First-principles data

When TaNb₃As₃P (P1) is calculated with PBE, the E_mix (ref. Nb₄As₃P and Ta₄As₃P, both C2) is -0.481 meV atom⁻¹.